{"compound": "Tc(SO4)2", "space_group": "C2/c", "method": "r2SCAN+rVV10", "quadrupole coupling size (S) [MHz]": 8.89, "highest NQR line (S) [MHz]": 4.46}
{"compound": "Th2TiN4", "space_group": "Cmce, #64", "method": "r2SCAN+SOC", "valence spin splitting [meV]": 0.00, "valence spin splitting coefficient α [eV Å]": 0.00, "conduction spin splitting [meV]": 0.00, "conduction spin splitting coefficient α [eV Å]": 0.00}